L12 Pd3Sn, neutral Pd vacancy, 32-atom supercell, Pd-rich conditions by PBE → ΔEf 1.15 eV
cubic BAs (F-43m, No. 216), neutral As self-interstitial, 54-atom supercell, As-rich conditions by PET-OMat-S+D3(BJ) (machine-learned potential) → ΔEf 8.51 eV
Pt3CuAl4 (R3), neutral Al vacancy (next to 2 Cu and 5 Pt), 32-atom cell, from the pure elements by r²SCAN → ΔEf 1.60 eV
δ-Pd2Al3, neutral O at an interstitial site, 30-atom supercell, Pd-rich conditions by r²SCAN (remark: doubtful: it includes the strain energy of another functional's geometry) → ΔEf -2.02 eV
orthorhombic TaNbN2 (Imm2, No. 44), neutral Nb vacancy, 32-atom supercell, referenced to the pure elements by r²SCAN (remark: doubtful: it includes the strain energy of another functional's geometry) → ΔEf 3.50 eV
monoclinic TiNb2Al9 (C2/m, No. 12), neutral Al vacancy (site 4 of 4), 24-atom supercell, referenced to the pure elements by SevenNet-l3i5 (machine-learned potential) → ΔEf 1.85 eV
tetragonal CuMnSb (I-4m2, No. 119), neutral Cu-on-Sb antisite defect, 24-atom supercell, referenced to the pure elements by PBEsol → ΔEf 1.44 eV
GeSi3 (P3m1), neutral Si vacancy (site 6 of 12), 48-atom cell, Si-rich by PBEsol → ΔEf 3.25 eV
4H-ZnS, neutral Zn vacancy (site 2 of 2), 32-atom supercell, Zn-rich conditions by r²SCAN (remark: doubtful: it includes the strain energy of another functional's geometry) → ΔEf 4.62 eV
Ge2Si5C (Pmm2), neutral Si vacancy (site 2 of 3), 32-atom cell, from the pure elements by PBEsol → ΔEf 1.81 eV
trigonal Ge2As2Te5 (P-3m1, No. 164), neutral Te vacancy (next to 3 As), 36-atom supercell, referenced to the pure elements by PBE+rVV10L (remark: doubtful: it includes the strain energy of another functional's geometry) → ΔEf 1.72 eV
monoclinic Ge3Si13 (Cm, No. 8), neutral H at an interstitial site, 32-atom supercell, Si-rich conditions by LDA (remark: doubtful: it includes the strain energy of another functional's geometry) → ΔEf 1.11 eV
Zr2CN (Pmmm), neutral C vacancy, under +3% of biaxial strain in the (100) plane ({110} on the underlying cubic axes), 32-atom cell, from the pure elements by PET-OMAD-S (machine-learned potential) → ΔEf 1.39 eV
trigonal GaAlNAs (P3m1, No. 156), neutral Ga vacancy (4-fold site), 32-atom supercell, referenced to the pure elements by RPBE (remark: doubtful: it includes the strain energy of another functional's geometry) → ΔEf -1.01 eV
In2GaAs3 (P3m1), neutral As vacancy (next to 3 Ga and 1 In), 24-atom cell, from the pure elements by LDA (remark: doubtful: it includes the strain energy of another functional's geometry) → ΔEf 2.73 eV
orthorhombic GaAl2As3 (Imm2, No. 44), neutral Al vacancy, 30-atom supercell, referenced to the pure elements by PET-MAD-S 1.6 (machine-learned potential) → ΔEf 4.42 eV
triclinic MgCdZn4O6 (P1, No. 1), neutral Zn vacancy (site 2 of 4), 24-atom supercell, referenced to the pure elements by PBE → ΔEf 5.45 eV
SrCa6Pb (P4/mmm), neutral Pb interstitial, 32-atom cell, from the pure elements by PBE (remark: doubtful: it includes the strain energy of another functional's geometry) → ΔEf -0.36 eV
rhombohedral HgZnSeTe (R3m, No. 160), neutral Hg-on-Se antisite defect, 28-atom supercell, referenced to the pure elements by PET-OMat-S (machine-learned potential) → ΔEf 1.99 eV
trigonal Mo2SeTe3 (P-3m1, No. 164), neutral O at an interstitial site, 36-atom supercell, referenced to the pure elements by PBE (remark: doubtful: it includes the strain energy of another functional's geometry) → ΔEf -0.55 eV
rhombohedral SnGeSSe (R3m, No. 160), neutral Ge vacancy, 28-atom supercell, referenced to the pure elements by PBEsol (remark: doubtful: it relaxed to a cell whose proportions differ from the given one's by over 8%) → ΔEf 0.53 eV
trigonal W2SSe3 (P3m1, No. 156), neutral S vacancy, 24-atom supercell, referenced to the pure elements by LDA (remark: doubtful: it includes the strain energy of another functional's geometry) → ΔEf 4.40 eV
rhombohedral Sr3CaSi8 (R32, No. 155), neutral Si self-interstitial, 24-atom supercell, referenced to the pure elements by BLYP (remark: doubtful: it includes the strain energy of another functional's geometry) → ΔEf 2.98 eV
HfGe2SiO8 (P2), neutral O vacancy (next to 1 Ge, 1 Hf and 1 Si), 24-atom cell, from the pure elements by PBE → ΔEf 5.13 eV